Computed values

Task: estimate the r²SCAN result for Pd<sub>2</sub>Ga deposited on AlGaN<sub>2</sub>(000-1).
Answer: interface energy E<sub>int</sub> 2.17 J/m^2

Task: estimate the r²SCAN result for HfGe deposited on InP(100).
Answer: interface energy E<sub>int</sub> 0.25 J/m^2